Formula & Space group & Theory & Spin polarization near the Fermi level [%] & Maximum spin magnetic moment on a single atom [μ_B] \\
\hline
Pt$_{6}$Ni$_{5}$Si & C2/m & SCAN+rVV10 & -45.73 & 1.181 \\